Computed values

Al1 Au2 Cu4 Ga1 Mg8 in P2/m, no. 10 | DFT-PBEsol (remark: doubtful: the cell and its end members may not have kept one structure) | mixing enthalpy with respect to R-3m Mg4AuCu2Ga and R-3m Mg4AuCu2Al -0.287 meV atom⁻¹